1. triclinic GeSb$_3$Se$_6$ in P1, triclinic, Bi$_{\mathrm{Sb}}$ center (site 2 of 3), 1 in 9: rVV10 (remark: doubtful: the cells may differ in a second way, such as a distortion that only some of them made, so their differences needn't come from the stated change) substitution energy -0.13 eV
2. tetragonal Ba$_4$AuGa in P4/mmm, tetragonal, Y$_{\mathrm{Ba}}$ center (next to 5 Ba and 4 Ga), 1 in 16: GGA-PBEsol substitution energy 0.16 eV
3. monoclinic hafnium digermanide in C2/c, monoclinic, Zr$_{\mathrm{Hf}}$ center, 1 in 10: optB86b-vdW (remark: doubtful: it includes the strain energy of another functional's geometry) substitution energy -0.44 eV
4. orthorhombic Sr$_5$Pb$_3$F in Fmmm, orthorhombic, Sb$_{\mathrm{Pb}}$ center (9-fold site), 1 in 12: r²SCAN substitution energy -1.37 eV
5. hexagonal Hf$_4$AuGeN$_2$ in P$\bar{6}$m2, hexagonal, Ga$_{\mathrm{Au}}$ center, 1 in 4: r2SCAN+SOC (remark: doubtful) substitution energy 0.15 eV
6. rhombohedral H$_4$MnAs$_3$NS$_6$ in R3, rhombohedral, O$_{\mathrm{N}}$ center, 1 in 4: r²SCAN substitution energy 2.39 eV
7. orthorhombic LaPdAgAl$_2$ in Cmme, orthorhombic, Pb$_{\mathrm{Al}}$ center (5-fold site), 1 in 12: PET-OMat-S (machine-learned potential) substitution energy 0.81 eV
8. NiAs-type aluminum arsenide in P6$_3$/mmc, hexagonal, Be$_{\mathrm{Al}}$ center, 1 in 18: MACE-MPA-0 (machine-learned potential) substitution energy 1.08 eV